Computed values

At the PBEsol level, super-Cmcm indium antimonide shows a density of states within about 0.4 eV of the Fermi level of 0.379 states/eV per atom.
According to r2SCAN+D3(BJ)-ATM+SOC, InScRb2I2Br4 [No. 2] has an energy of formation of -1.8 eV per atom.
According to PBEsol, Sr4TeS3 [Pm-3m] has a hole mass (harmonic mean over directions) of 0.402 m_e, a shear modulus (Hill average) of 29.93 GPa, a Young's modulus (Hill average) of 73.95 GPa, a highest zone-centre vibration of the computed cell of 194.8 cm⁻¹, an energy of mixing from SrS and SrTe in the Fm-3m structure of 84.30 meV/atom and a Poisson's ratio (Hill average) of 0.235.
At the r2SCAN level, GaNb2 [No. 189] shows a volume of 17 Å³ per atom.
At the r2SCAN level, WB [I41/amd] (on the lattice of VB) shows a mean distance to the nearest neighbour of 2.007 Å and a mean distance from the W site to its 7 nearest neighbours of 2.240 Å.
At the HSE06 level, CaSb [No. 194] (remark: doubtful: it includes the strain energy of another functional's geometry) shows an energy of formation of -1.0 eV per atom.
According to WC, L12 ZrPt3 [Pm-3m] has a density of states within about 0.2 eV of the Fermi level of 0.163 states/eV per atom and a mean Fermi velocity of 3.793 10⁵ m/s.
According to HSE03, La2ZnHgHf2As6 [Pm] has a volume of 23 Å³ per atom.
According to PBEsol+D3, Al2Si2O7 [No. 12] has a calculated band gap of 5.4 eV.
According to rev-vdW-DF2, BN (boron nitride) [No. 42] (under 2 GPa pressure) has a lowest optical phonon at the zone centre (negative if imaginary) of 734.6 cm⁻¹.
According to r2SCAN+D3(BJ), ScAs3Se6 [R3m] has a lowest optical phonon at the zone centre (negative if imaginary) of 12.29 cm⁻¹.
At the HSE06 level, CdPb3Te4 [No. 47] (biaxial ε∥ = -2%, (001) plane) (remark: doubtful) shows an energy relative to the unstrained cell of 7.323 meV/atom.
According to r2SCAN, CaCl2 [Fm-3m] has a transverse speed of sound in a polycrystal of 2.465 km/s and an elastic Debye temperature of 281.7 K.
At the Stillinger-Weber (force field) level, Zn2Cd3Se4Te [No. 44] shows a shear modulus (Hill average) of 29.00 GPa, a Young's modulus (Hill average) of 74.83 GPa, a Poisson's ratio (Hill average) of 0.290, a longitudinal speed of sound in a polycrystal of 4.159 km/s, a transverse speed of sound in a polycrystal of 2.260 km/s and an elastic Debye temperature of 251.3 K.
According to PBEsol, Ba2NaKBr6 [No. 146] (remark: without LO-TO splitting) has a top optical phonon of 135 cm⁻¹.
At the PET-MAD-S 1.6 (machine-learned potential) level, NiSrSeO6 [No. 149] (under 6 GPa pressure) shows a volume of 12 Å³ per atom.